First-principles data

| Formula | Space group | Case | Functional | Remark | Result | expt. |
|---|---|---|---|---|---|---|
| TiTa2WN4 | P3m1 | (11-20) surface plane, slab thickness = 7.2 Å | r2SCAN+D3(BJ)+SOC | - | D(E) averaged from about 0.2 eV below to about 0.2 eV above EF 0.537 states/eV per atom | - |
| Mg2Zn5S6Se | R3m | copper substitutional on zinc (site 5 of 5), 1 out of 15 | HSE06 hybrid DFT | doubtful: the run may have ended in a false, metastable or unconverged electronic or spin state | computed maximum gap around the Fermi energy 2.589 eV; computed E_gap (HOMO-LUMO) 0.000 eV; total spin magnetic moment of the cell 0.000 μ_B; maximum local spin moment 0.076 μ_B | - |
| La3RuTe | C2/m | (010) surface plane, slab thickness = 8.6 Å | r2SCAN meta-GGA | - | workfunction 2.9 eV | - |
| ZnVAlO4 | Imma | neutral V-on-Al antisite, 28-atom cell, from the pure elements | DFT-LDA | doubtful: it includes the strain energy of another functional's geometry | ΔEf 1.9 eV | - |
| HfGeS | P4/nmm | - | HSE06 hybrid DFT | doubtful: it includes the strain energy of another functional's geometry | formation enthalpy -1.2 eV/atom | - |
| ZrPtPd4 | F-43m | - | TM | - | atomic volume 16 A^3/atom | - |
| MgNb2Ir2 | P4/mbm | (100) surface plane, slab thickness = 15.3 Å | DFT (PBEsol) | - | D(E) averaged from about 0.2 eV below to about 0.2 eV above EF 0.902 states/eV per atom | - |
| Hf2Zr2S7Se | P3m1 | Br substituting for S (site 1 of 7), 1 in 28 | r2SCAN+D3(BJ)-ATM | - | substitution energy E_sub 0.2 eV | - |
| β-tridymite SiO2 | P63/mmc | - | evGW0@r2SCAN | - | computed band gap 8.9 eV | SiO2 (quartz, P3121): band gap 9.0 eV (approximate) |
| YSc2N3 | Cmcm | S substituting for N (next to 4 Sc and 1 Y), 1 in 18 | r2SCAN+SOC | - | substitution energy E_sub 1.0 eV | - |
| Sn2GeSi3N8 | Cm | sulfur substitutional on nitrogen (site 1 of 6), 1 out of 16 | r2SCAN meta-GGA | - | computed maximum gap around the Fermi energy 0.653 eV; computed E_gap (HOMO-LUMO) 0.000 eV | - |
| Ag2CdSiSeTe3 | Cm | (010) surface plane, slab thickness = 4.4 Å | TASK | - | electron affinity (EA) 2.7 eV | - |
| SrMoO4 | P2_1/c | (001) surface plane, slab thickness = 3.5 Å | DFT (PBEsol) | - | VBM depth below vacuum 7.2 eV | - |
| Zr2O | P4_2/mnm | (001) surface plane, slab thickness = 8.1 Å | HSE06 hybrid DFT | - | workfunction 3.3 eV | - |
| Ba3Sr2CaO6 | C2 | - | MACE-MPA-0 (machine-learned potential) | - | atomic volume 19 A^3/atom | - |
| RuRh4 | I4/m | (001) surface, 5.7 Å film | r2SCAN meta-GGA | - | mean nearest-neighbor separation 2.607 Å; slab thickness d between the centres of the outermost atoms 3.660 Å; shortest interatomic distance 2.591 Å | - |